Calculated properties

hydroxylated monoclinic HfO2(-111), with 2.3 terminal OH and 2.3 bridging OH per nm², C atom (in C9H17HfN2O3; bonded to 3 H and N; one of 3 alike) of the adsorbed product of the step O-Hf(C5H5)(NMe2)2* + O3 → O-Hf(C5H5)(NMe2)(NMeCH2-OOOH)* (earlier: HfCp(NMe2)3 binds at O-H and loses NMe2 as HNMe2), coverage 0.76 per nm²
functional: r2SCAN ΔSCF on r2SCAN+rVV10 geometries
remark: its lab check passed, but had no case like this; the product may have lower forms
core-level C 1s binding energy (from the vacuum level of the adsorbate-free surface, calibrated to one measured line): 290.25 eV

bare Mo(110) slab, C atom (bonded to H, C and S, and to Mo of the surface) of intact adsorbed thiophene, 0.89 nm⁻² coverage
functional: PBEsol ΔSCF on r2SCAN+rVV10 geometries
remark: its lab check passed, but had no case like this; at best metastable, as a reacted form is lower
core-level C 1s binding energy (from the Fermi level, calibrated to one measured line): 284.29 eV